Formula & Space group & Functional & Remark & Result \\
\hline
LiLuSTe & No. 156 & PET-OMAD-S+D3(BJ) (machine-learned potential) & - & Voigt–Reuss–Hill shear modulus 9.95 GPa; isotropic Young's modulus in the Voigt–Reuss–Hill (VRH) scheme 27.82 GPa; elastic stiffness c11 65.82 GPa; elastic stiffness c12 35.30 GPa; elastic stiffness c13 36.02 GPa; elastic stiffness c33 63.63 GPa \\
ordered Cs0.5Rb0.5S & No. 44 & MACE-MPA-0 (machine-learned potential) & - & Voigt–Reuss–Hill shear modulus 5.40 GPa; isotropic Young's modulus in the Voigt–Reuss–Hill (VRH) scheme 14.42 GPa; Hill-averaged Poisson ratio 0.335; polycrystalline longitudinal sound velocity 2.764 km/s; polycrystalline shear wave velocity 1.377 km/s; Debye temperature Θ_D from the average sound velocity 133.2 K \\
Ba3Mg2Cd2Au4 & Imm2 & SevenNet-0 (machine-learned potential) & - & Voigt–Reuss–Hill shear modulus 11.75 GPa; isotropic Young's modulus in the Voigt–Reuss–Hill (VRH) scheme 31.87 GPa; highest zone-center phonon frequency of the computed cell 183.6 cm-1; ΔH_mix relative to Ba3Mg4Au4 (Immm) and Ba3Cd4Au4 (Immm) -9.181 meV per atom; Hill-averaged Poisson ratio 0.356; polycrystalline longitudinal sound velocity 2.585 km/s \\
TaFeIr6 & Pmma & PET-OMat-S (machine-learned potential) & not the ground state & Voigt–Reuss–Hill shear modulus 165.7 GPa; isotropic Young's modulus in the Voigt–Reuss–Hill (VRH) scheme 416.8 GPa; highest zone-center phonon frequency of the computed cell 210.4 cm-1; Hill-averaged Poisson ratio 0.258; polycrystalline longitudinal sound velocity 5.072 km/s; polycrystalline shear wave velocity 2.897 km/s \\
Fe3Ni3Pd2 & Cmmm & EAM (force field) & - & Voigt–Reuss–Hill shear modulus 48.56 GPa; isotropic Young's modulus in the Voigt–Reuss–Hill (VRH) scheme 131.4 GPa; highest zone-center phonon frequency of the computed cell 263.6 cm-1; ΔH_mix relative to Fe3Pd5 (Cmmm) and Fe3Ni5 (Cmmm) 28.70 meV per atom; Hill-averaged Poisson ratio 0.352; polycrystalline longitudinal sound velocity 4.773 km/s \\
ZrSi3S8 & P-3m1 & rVV10 & - & Voigt–Reuss–Hill shear modulus 23.21 GPa; isotropic Young's modulus in the Voigt–Reuss–Hill (VRH) scheme 58.69 GPa; elastic stiffness c11 142.4 GPa; elastic stiffness c12 47.45 GPa; elastic stiffness c13 11.04 GPa; elastic stiffness c33 38.46 GPa \\
TiNbCoSi2 & No. 12 & PET-OMat-S (machine-learned potential) & - & Voigt–Reuss–Hill shear modulus 96.96 GPa; isotropic Young's modulus in the Voigt–Reuss–Hill (VRH) scheme 247.6 GPa; highest zone-center phonon frequency of the computed cell 459.7 cm-1; Hill-averaged Poisson ratio 0.277; polycrystalline longitudinal sound velocity 7.205 km/s; polycrystalline shear wave velocity 4.003 km/s \\
Be2Si2AsP3 & No. 5 & HSE & - & Voigt–Reuss–Hill shear modulus 73.64 GPa; isotropic Young's modulus in the Voigt–Reuss–Hill (VRH) scheme 176.4 GPa; ΔH_mix relative to BeSiP2 (I-42d) and BeSiAs2 (I-42d) 4.636 meV per atom; Hill-averaged Poisson ratio 0.198; polycrystalline longitudinal sound velocity 8.158 km/s; polycrystalline shear wave velocity 5.008 km/s \\
BiNbO4 & No. 15 & MACE-MPA-0 (machine-learned potential) & - & Voigt–Reuss–Hill shear modulus 46.30 GPa; isotropic Young's modulus in the Voigt–Reuss–Hill (VRH) scheme 124.0 GPa; Hill-averaged Poisson ratio 0.339; polycrystalline longitudinal sound velocity 5.053 km/s; polycrystalline shear wave velocity 2.492 km/s; Debye temperature Θ_D from the average sound velocity 349.1 K \\
La8Bi2As3PTe2 & No. 12 & PET-OMAD-S (machine-learned potential) & - & Voigt–Reuss–Hill shear modulus 20.66 GPa; isotropic Young's modulus in the Voigt–Reuss–Hill (VRH) scheme 55.69 GPa; highest zone-center phonon frequency of the computed cell 209.0 cm-1; ΔH_mix relative to La4BiAs2Te (P2/m) and La4BiP2Te (P2/m) 0.693 meV per atom; Hill-averaged Poisson ratio 0.348; polycrystalline longitudinal sound velocity 3.614 km/s \\
MgCu2SiSTe3 & No. 8 & PET-OMAD-S+D3(BJ) (machine-learned potential) & - & Voigt–Reuss–Hill shear modulus 20.56 GPa; isotropic Young's modulus in the Voigt–Reuss–Hill (VRH) scheme 55.65 GPa; Hill-averaged Poisson ratio 0.353; polycrystalline longitudinal sound velocity 4.182 km/s; polycrystalline shear wave velocity 1.991 km/s; Debye temperature Θ_D from the average sound velocity 231.8 K \\
BeSiAs2 & No. 31 & r²SCAN & - & Voigt–Reuss–Hill shear modulus 60.61 GPa; isotropic Young's modulus in the Voigt–Reuss–Hill (VRH) scheme 145.4 GPa; Hill-averaged Poisson ratio 0.200; polycrystalline longitudinal sound velocity 6.300 km/s; polycrystalline shear wave velocity 3.858 km/s; Debye temperature Θ_D from the average sound velocity 474.7 K \\
Y3As2Bi & No. 164 & SevenNet-0 (machine-learned potential) & - & Voigt–Reuss–Hill shear modulus 27.27 GPa; isotropic Young's modulus in the Voigt–Reuss–Hill (VRH) scheme 71.50 GPa; elastic stiffness c11 93.09 GPa; elastic stiffness c12 39.24 GPa; elastic stiffness c13 51.52 GPa; elastic stiffness c33 98.85 GPa \\
TiMo8 & C2/m & MACE-MPA-0 (machine-learned potential) & - & Voigt–Reuss–Hill shear modulus 104.7 GPa; isotropic Young's modulus in the Voigt–Reuss–Hill (VRH) scheme 280.5 GPa; Hill-averaged Poisson ratio 0.340; polycrystalline longitudinal sound velocity 6.712 km/s; polycrystalline shear wave velocity 3.306 km/s; Debye temperature Θ_D from the average sound velocity 441.3 K \\
Ta2Nb2N5 & No. 8 & PET-MAD-S 1.6 (machine-learned potential) & - & Voigt–Reuss–Hill shear modulus 131.0 GPa; isotropic Young's modulus in the Voigt–Reuss–Hill (VRH) scheme 337.1 GPa; highest zone-center phonon frequency of the computed cell 610.4 cm-1; ΔH_mix relative to Ta4N5 (I4/m) and Nb4N5 (I4/m) -14.57 meV per atom; Hill-averaged Poisson ratio 0.287; polycrystalline longitudinal sound velocity 6.570 km/s \\
Zn7S3Se4 & Imm2 & MACE-MPA-0 (machine-learned potential) & - & Voigt–Reuss–Hill shear modulus 28.43 GPa; isotropic Young's modulus in the Voigt–Reuss–Hill (VRH) scheme 73.85 GPa; highest zone-center phonon frequency of the computed cell 301.3 cm-1; Hill-averaged Poisson ratio 0.299; polycrystalline longitudinal sound velocity 4.616 km/s; polycrystalline shear wave velocity 2.473 km/s \\
Nb2Rh9Zn & No. 123 & PET-OMat-S (machine-learned potential) & - & Voigt–Reuss–Hill shear modulus 109.4 GPa; isotropic Young's modulus in the Voigt–Reuss–Hill (VRH) scheme 281.7 GPa; elastic stiffness c11 319.8 GPa; elastic stiffness c12 172.9 GPa; elastic stiffness c13 173.7 GPa; elastic stiffness c33 307.0 GPa \\
PtPd2Cu & No. 63 & EAM (force field) & - & Voigt–Reuss–Hill shear modulus 59.16 GPa; isotropic Young's modulus in the Voigt–Reuss–Hill (VRH) scheme 162.3 GPa; Hill-averaged Poisson ratio 0.372; polycrystalline longitudinal sound velocity 4.538 km/s; polycrystalline shear wave velocity 2.051 km/s; Debye temperature Θ_D from the average sound velocity 286.3 K \\
Ba5Mg4Ga & No. 123 & GGA-PBEsol & - & Voigt–Reuss–Hill shear modulus 11.68 GPa; isotropic Young's modulus in the Voigt–Reuss–Hill (VRH) scheme 29.17 GPa; elastic stiffness c11 26.27 GPa; elastic stiffness c12 14.82 GPa; elastic stiffness c13 16.49 GPa; elastic stiffness c33 26.30 GPa \\
Co2NbGe2 & No. 139 & PET-OMat-S (machine-learned potential) & - & Voigt–Reuss–Hill shear modulus 61.42 GPa; isotropic Young's modulus in the Voigt–Reuss–Hill (VRH) scheme 164.6 GPa; Hill-averaged Poisson ratio 0.340; polycrystalline longitudinal sound velocity 5.496 km/s; polycrystalline shear wave velocity 2.704 km/s; Debye temperature Θ_D from the average sound velocity 374.4 K \\
Sc6TeS4 & No. 12 & PET-OMat-S (machine-learned potential) & - & Voigt–Reuss–Hill shear modulus 41.15 GPa; isotropic Young's modulus in the Voigt–Reuss–Hill (VRH) scheme 105.2 GPa; highest zone-center phonon frequency of the computed cell 329.6 cm-1; Hill-averaged Poisson ratio 0.279; polycrystalline longitudinal sound velocity 5.833 km/s; polycrystalline shear wave velocity 3.231 km/s \\
MgAgSn & No. 216 & PET-MAD-S 1.6 (machine-learned potential) & - & Voigt–Reuss–Hill shear modulus 23.52 GPa; isotropic Young's modulus in the Voigt–Reuss–Hill (VRH) scheme 62.46 GPa; elastic stiffness c11 82.59 GPa; elastic stiffness c12 49.57 GPa; elastic stiffness c44 29.81 GPa; Hill-averaged Poisson ratio 0.328 \\
Sr2Mg2Zn3AuGa4 & No. 8 & MACE-MPA-0 (machine-learned potential) & - & Voigt–Reuss–Hill shear modulus 26.84 GPa; isotropic Young's modulus in the Voigt–Reuss–Hill (VRH) scheme 68.08 GPa; highest zone-center phonon frequency of the computed cell 198.9 cm-1; ΔH_mix relative to SrMgZn2Ga2 (P-3m1) and SrMgAu2Ga2 (P-3m1) -1.355 meV per atom; Hill-averaged Poisson ratio 0.268; polycrystalline longitudinal sound velocity 3.830 km/s \\
Ni2Co5CuAl8 & No. 38 & MACE-MPA-0 (machine-learned potential) & - & Voigt–Reuss–Hill shear modulus 87.92 GPa; isotropic Young's modulus in the Voigt–Reuss–Hill (VRH) scheme 225.9 GPa; highest zone-center phonon frequency of the computed cell 357.6 cm-1; ΔH_mix relative to NiCu3Al4 (Cmmm) and NiCo3Al4 (Cmmm) -4.997 meV per atom; Hill-averaged Poisson ratio 0.285; polycrystalline longitudinal sound velocity 6.946 km/s \\